Simulation summary

With LDA, we obtain for Bi2SSeTe (R3m) a ΔHf of -0.3 eV per atom.
Calculations on a sheet of PtSTe (P3m1) (1 layer) with PBE (remark: doubtful: it includes the strain energy of another functional's geometry) yield a ΔHf of -0.2 eV per atom.
With PBE, we obtain for NiPt3O8 (P-3m1) (remark: doubtful: it includes the strain energy of another functional's geometry) a ΔHf of -0.5 eV per atom.
Calculations on K₂H₆SnO₆ (R3̄) with PBE yield a ΔHf of -1.4 eV per atom.
With RPBE, we obtain for HfNi₂Sb (P6₃/mmc) (remark: doubtful: it includes the strain energy of another functional's geometry) a ΔHf of -0.4 eV per atom.
Calculations on γ′-TaCo₃ with WC (remark: doubtful: it includes the strain energy of another functional's geometry) yield a ΔHf of -0.3 eV per atom.
With PET-OMat-S (machine-learned potential), we obtain for TaNbC2 (P-6m2) a ΔHf of -0.4 eV per atom.
Calculations on ordered Hf₀.₈Ti₀.₂C (R3̄m) with LDA (remark: doubtful: it includes the strain energy of another functional's geometry) yield a ΔHf of -1.0 eV per atom.
With WC, we obtain for Zr₂ScRu₃P₃ (Amm2) (remark: doubtful: it includes the strain energy of another functional's geometry) a ΔHf of -1.2 eV per atom.
Calculations on ordered KI₀.₇₅Cl₀.₂₅ (Pm3̄m) with PBEsol yield a ΔHf of -1.7 eV per atom.
With PBEsol, we obtain for In₂Ga₂AlPAs₄ (Cm) a ΔHf of -0.3 eV per atom.
Calculations on Hf₄N₃ (I4/mmm) with r2SCAN yield a ΔHf of -1.6 eV per atom.